First-principles data

DFT-LDA run on AlNO4 (I-4) finished: volume = 10.4 Å³ per atom
EAM (force field) run on CuAu2Co (C2/m) finished: lowest optical phonon at the zone centre (negative if imaginary) = 86.28 cm⁻¹
PET-OMat-S+D3(BJ) (machine-learned potential) run on Ga2AgLiS4 (I-42m), +1.2% equibiaxial strain in (001) finished: energy relative to the unstrained cell = 1.469 meV/atom, mean in-plane stress, positive in tension = 0.973 GPa
MACE-MPA-0+D3(BJ) (machine-learned potential) run on cadmium iodide (CdI2) (P4_2/nmc) finished: bulk modulus = 13 GPa [experiment: CdI2 (CdI2 type, P-3m1): bulk modulus = 18.04 GPa (298 K, isothermal, Hill average from single-crystal constants, Brillouin scattering)]
HSE06@PBE run on SnMg2Br6, free-standing 2D crystal, -3% in-plane biaxial strain finished: calculated smallest direct gap = 3.987 eV
DFT-LDA run on TiReS2Se2 (Pm), -1% biaxial strain in the (001) plane finished: calculated band gap = 0.00 eV
GGA-PBE run on ZnBe3O4 (I-42m) finished: lattice constant a = 4.057 Å, lattice constant c = 7.917 Å, density = 3.987 g/cm³, mean distance to the nearest neighbour = 1.708 Å
GLLB-SC run on Zn2CdMgS4 (P3m1), +3% axial strain along [0001] at fixed cross-section finished: calculated band gap = 2.98 eV